DFT results

Formula; Case; Theory; Remark; Result
(10-14) facet of NiCl2; reaction Ni* + 2 Cl* + iPrOH(g) → Ni vacancy + NiCl(OiPr)(g) + HCl(g) at a top Ni atom (originally bonded to 5 Cl), 1.44 nm² supercell; rev-vdW-DF2//r2SCAN+rVV10; r2SCAN+rVV10 missed its lab check on which materials etch; overall reaction energy per atom removed 3.15 eV
gas-phase reaction Si(nPr)(OMe)3 + NH3 → Si(NH2)(OMe)3 + C3H8; -; PBE0-D3(BJ); -; "magnitude of the imaginary vibrational frequency at the first-order saddle point 1400 cm^-1; transition-state N-H bond length (bond being broken) 1.331 Å; transition-state Si-C bond length (bond being broken) 2.292 Å; C-H distance of the forming bond at the TS 1.356 Å; Si-N distance of the forming bond at the TS 1.860 Å"
amorphous InGaZnO4; "O atom (bonded to 1 In, 1 Ga and 1 Zn; 2.62 Å from the defect) at an O vacancy holding one H (charge -1; as H on metal; the missing O was bonded to 2 Ga and 1 Zn; nearest metals In at 2.0 Å, In at 2.1 Å, In at 2.4 Å, Ga at 2.8 Å and Ga at 3.5 Å)"; r2SCAN; "not checked against measurements; a learned potential made the glass; it may ionize in a larger cell; metals trap two of the electrons, and in HSE06 such forms are almost never as stable as charge +1; without the cell's charged background, about 0.2 eV higher per unit of positive charge; with the core hole its sign may differ"; "initial-state chemical shift of the O 1s binding energy from its mean in the defect-free film -0.29 eV; initial-state ΔBE(O 1s) vs. the same atom without the defect -0.40 eV"
gaseous AlCl(SH)⁻; singlet, anion of: chloro(sulfanyl)aluminium; ωB97X-D3(BJ); -; "Hirshfeld partial charge on aluminum -0.18 e; Hirshfeld partial charge on chlorine -0.42 e; Hirshfeld partial charge of the hydrosulfido ligand -0.40 e"
gas-phase dissociative ionization e⁻ + Sn(tBu)(NMe2)3 → Sn(tBu)(NMe2)2 + NMe2⁺ + 2 e⁻; -; B2GP-PLYP-D3(BJ)//ωB97X-D3(BJ); "not checked against measurements; a ground state's spin is unsure; the ion is taken intact, though it has a lower isomer"; thermodynamic threshold energy at 0 K 11.30 eV
low quartz (SiO2); complex formed by a vacancy on the O sublattice and a Ge-on-Si substitution, charge +2, atom: O with 1 Si at 1.68 Å and 1 Ge at 1.69 Å, 1.7 Å from the defect; r2SCAN; -; "ground-state q_Bader(O) -1.33 e; change in O Bader charge relative to the perfect crystal 0.30 e"
slab model of the tetragonal Hf0.5Zr0.5O2 (110) surface (P42/nmc, free-standing, 6 cation layers); cations ordered in alternating Hf and Zr planes, 1 HCl added to each face of the 26 Å² surface cell, Miller indices for a 3.6 × 3.6 × 5.2 Å cell; r2SCAN+rVV10; "not checked against measurements; it may have no barrier to the lower form; only metastable"; "magnitude of the lateral cation–anion polar displacement at the film's mid-thickness 0.081 Å; abs. OOP polar displacement, cations vs. anions, film center 0.000 Å"
amorphous InGaZnO_x (In/Ga/Zn molar ratio 3/1/2); "In atom (neighbours O at 2.08, 2.10, 2.17, 2.17 and 2.25 Å; nearest metal In at 2.98 Å; 2.09 Å from the defect) at an O vacancy (charge +1; the missing O was bonded to 2 In and 1 Ga; nearest metals In at 1.9 Å, In at 2.1 Å, Ga at 2.3 Å, In at 3.3 Å and In at 3.7 Å)"; HSE06 on r2SCAN geometries; "not checked against measurements; a learned potential made the glass; it may ionize in a larger cell; this method's Ga and In couplings were 30 to 70% too small in two measured radicals; the isotropic part lacks core polarization; this form is never the stable one in HSE06"; "A_iso(¹¹⁵In) 1043 MHz; weakest principal hyperfine coupling to the indium-115 nucleus 991 MHz; intermediate-magnitude principal value of the ¹¹⁵In hyperfine tensor 994 MHz; ¹¹⁵In HFCC (largest-magnitude principal component) 1144 MHz"
aqueous speciation reaction [MoO2(OH)2(H2O)] + C6H5NO2 = [MoO2(C6H4NO2)(OH)(H2O)] + H2O; ligand, in any protonation state: picolinate; ωB97M-V/SMD//B3LYP-D4 with 12 explicit outer waters; "not checked against measurements, and ωB97M-V/SMD's mean absolute error on binding constants is 1.8 log units; a structure keeps a stray imaginary mode"; "log Keq at 25 °C 6.9; ΔrG⦵(25 °C) -39.1 kJ/mol"
clean AlN(10-10); C atom (bonded to 3 H and O) of intact adsorbed MeOH, θ = 1.08 nm⁻²; r2SCAN ΔSCF on r2SCAN+rVV10 geometries; "not checked against measurements; at best metastable, as a reacted form is lower"; "C 1s core-level shift (CLS) with respect to carbon bonded to 3 H and one O in the free methanol molecule -0.22 eV; initial-state part of the C 1s shift (relative to C bonded to 3 H and O in gaseous MeOH) 1.46 eV; final-state (screening) part of the C 1s shift (relative to C bonded to 3 H and O in gaseous MeOH) -1.68 eV"
hydroxylated monoclinic HfO2(-111) slab carrying 2.3 bridging and 2.3 terminal OH groups per square nanometer; "band of the bend of OH bonded to two Hf (the 4th highest in wavenumber of 4 such; one mode per cell) at the reacting site before the step (O)2HfCl2* + H2O → (O)2HfCl(OH)* + HCl (earlier: HfCl4 binds at O-H and loses Cl as HCl, then the grafted group loses Cl as HCl to another O-H), 1.3 nm² surface cell"; r2SCAN+rVV10; not checked against measurements; infrared band strength per cell for out-of-plane polarisation 31 km/mol
gas-phase dissociative ionization e⁻ + Ru(cod) → Ru + cod⁺ + 2 e⁻; cod: 1,5-cyclooctadiene; r2SCAN-D4//ωB97X-D3(BJ); "not checked against measurements; an atom's spin-orbit lowering may be too small"; thermodynamic threshold energy at 0 K 11.54 eV
the aqueous cleavage of the Ti-N bond of Ti(OH)3-NHTi(OH)3 (a cluster model of the oxidised surface of a nitride of Ti) by NH3; 3 further explicit waters, etchant at 1 mol/L, a path on which the metal first binds the new group; ωB97M-V/SMD//B3LYP-D4; "this method missed its lab check; the change with temperature is unreliable; the metal has fewer neighbors than in many solids, so may react far more easily than its film; the metal may hold too few waters; ωB97M-V's barriers on metals are below measured ones; forms with a further bridge, which can be much lower, were left out"; "Gibbs free energy barrier at 80 °C (largest rise from the reactants or any preceding minimum) 46.2 kJ/mol; log10(k_Eyring/s⁻¹) per bond at 80 °C with 1 mol/L etchant 6.0"
gaseous AlMe2(NEt2); name: (diethylamido)dimethylaluminium; PBE0-D3(BJ)//ωB97X-D3(BJ); -; ionization energy without geometry relaxation 7.79 eV
reaction Hf(N(CH3)2)2* → Hf(CH3NCH2)(N(CH3)2)* + H* on Si-terminated HfSi(210) (axes b < c < a); -; rev-vdW-DF2; this method puts whole depositions too far uphill; energy of reaction with all species adsorbed separately 0.06 eV
individual Rh adatom on the (100) face of rhodium; -; transition-state theory on r2SCAN+rVV10; "this method missed its lab check on barriers; the program warned about an electronic state; the prefactor is assumed, and may be tenfold off"; "exchange rate per path with a surface atom at 25 °C 1.3e-07 s⁻¹; exchange rate per path with a surface atom at 100 °C 0.00098 s⁻¹; exchange rate per path with a surface atom at 250 °C 26 s⁻¹; exchange rate per path with a surface atom at 400 °C 7400 s⁻¹"
gaseous PtBr2(CO)2; name: dibromodicarbonylplatinum; binary-encounter-Bethe (BEB) theory on Hartree-Fock orbitals with an ωB97M-V threshold; "not checked against measurements; Hartree-Fock's electronic state may differ from DFT's"; "total ionisation cross section σ_ion for 10 eV electrons 0.134 Å²; total ionisation cross section σ_ion for 12 eV electrons 1.19 Å²; total ionisation cross section σ_ion for 15 eV electrons 3.44 Å²; total ionisation cross section σ_ion for 20 eV electrons 7.05 Å²; total ionisation cross section σ_ion for 30 eV electrons 12.4 Å²; total ionisation cross section σ_ion for 50 eV electrons 16.8 Å²"
3-atom aluminum cluster on the (110) surface of tungsten; no chemical reaction with the support; RPBE; the same calculation in r2SCAN+rVV10 missed its lab check; energy of the heaped or upright form less the flat-lying form 1.68 eV
the aqueous cleavage of the Si-O bond of Si(OH)3-OB(OH)2 (a cluster model of borosilicate glass) by water (helped by H3PO4); 3 further explicit waters, etchant at 1 mol/L, an alternative to the lowest path found, associative path; r2SCAN-D4/SMD//B3LYP-D4; this method missed its lab check; Gibbs free energy barrier at 25 °C (largest rise from the reactants or any preceding minimum) 62.3 kJ/mol
aqueous-phase [CdF3(H2O)2]−; distorted trigonal bipyramidal, singlet; ωB97M-V/SMD//B3LYP-D4 with no outer waters; -; "HOMO energy -11.179 eV; ε_LUMO (orbital may be diffuse) 0.547 eV; continuum solvation energy -320.8 kJ/mol; μ about the COM 5.56 D"
gaseous AlCl2(dmp); name: dichloro(3-dimethylaminopropyl)aluminium; r2SCAN-D4//ωB97X-D3(BJ); not checked against measurements; "ionization energy without geometry relaxation 9.00 eV; adiabatic ionisation energy 8.11 eV"
gaseous Al(NEtMe)2; name: bis(ethylmethylamido)aluminium; ωB97M-V//ωB97X-D3(BJ); -; "aluminum 3s content of the orbital vacated by vertical electron removal 37 %; aluminum 3p content of the orbital vacated by vertical electron removal 33 %; nitrogen 2p content of the orbital vacated by vertical electron removal 14 %; carbon 2p content of the orbital vacated by vertical electron removal 4 %; nitrogen 2s content of the orbital vacated by vertical electron removal 4 %; hole-orbital weight outside the occupied free-atom shells (vertical ionization) 5 %"
gaseous GaHI2; name: hydridodiiodogallium; PBE0-D3(BJ)//ωB97X-D3(BJ); "not checked against measurements; probably a little low, as the bonds to iodine come out too short"; "electron affinity at the fixed neutral geometry 0.55 eV; VDE of the anion 2.52 eV"
amorphous Ga-Zn oxide (Ga:Zn = 2:1); "O atom (neighbours Ga at 1.83 Å (which has 5 O), Ga at 1.83 Å (3 O), Zn at 1.97 Å (3 O); 2.46 Å from the defect) at an O vacancy holding two H (charge +1; as two H on metals; the missing O was bonded to 2 Ga and 1 Zn; nearest metals Zn at 1.8 Å, Ga at 1.9 Å, Ga at 2.2 Å, Ga at 3.0 Å and Ga at 3.3 Å)"; LAK on r2SCAN geometries; "a learned potential made the glass; the structure isn't a minimum in HSE06; this form is never the stable one in HSE06"; "s-projected atomic spin population (PAW sphere) 0.003 electrons; on-site p spin magnetisation within the PAW radius 0.044 electrons"